First-principles data

crystal & space group & system & method & remark & relative change in the (001) interplanar spacing [%] \\
\hline
La4Ni3O10 & I4/mmm & -0.8% biaxial strain in the (001) plane & GGA-PBEsol & - & 0.725 \\
Ni$_{2}$HfSi$_{2}$ & I4/mmm, tetragonal & (001)-plane biaxial strain: -0.8% & GGA-PBE & - & 0.846 \\
ordered Hf$_{0.75}$Ti$_{0.25}$N & I4/mmm, tetragonal & (001)-plane biaxial strain: +2.4% & GGA-PBE & - & -0.928 \\
tetragonal RuSrO$_{3}$ & I4/mcm, tetragonal & (001)-plane biaxial strain: +0.75% & GGA-PBEsol & - & -0.622 \\
AlCo$_{2}$Ti & P4/mmm, tetragonal & (001)-plane biaxial strain: +2% & GGA-PBE & - & -2.878 \\
NiCoFe$_{2}$ & P4/mmm, tetragonal & (001)-plane biaxial strain: +1% & LDA & - & -1.023 \\
NbGaSr$_{3}$O$_{7}$ & I4mm, tetragonal & (001)-plane biaxial strain: -2% & GGA-PBEsol & - & 2.767 \\
ordered FeSe$_{0.5}$Te$_{0.5}$ & P4mm, tetragonal & (001)-plane biaxial strain: -2.4% & rev-vdW-DF2 & - & 2.514 \\
Ta$_{2}$Si & I4/mcm, tetragonal & (001)-plane biaxial strain: +1.5% & GGA-PBEsol & - & -1.154 \\
In$_{2}$CaSi$_{2}$ & P4mm, tetragonal & (001)-plane biaxial strain: +2% & GGA-PBEsol & - & -1.239 \\
InCr$_{2}$LiF$_{8}$ & I422, tetragonal & (001)-plane biaxial strain: +1.2% & GGA-PBE & - & -0.594 \\
TaScBa$_{2}$O$_{6}$ & P4/mmm, tetragonal & (001)-plane biaxial strain: -3.6% & GGA-PBE & - & 2.621 \\
CuLaOSe & P4/nmm, tetragonal & (001)-plane biaxial strain: -0.8% & GGA-PBEsol & - & 0.954 \\
VF$_{2}$ & P4$_{2}$/mnm, tetragonal & (001)-plane biaxial strain: -0.5% & GGA-PBEsol & - & 0.431 \\
KGaSe2 & I-42d & +1.6% biaxial strain in the (001) plane & r²SCAN & - & -2.295 \\
RbCuAlN2 & P-4m2 & -0.5% biaxial strain in the (001) plane & GGA-PBE & doubtful & 0.381 \\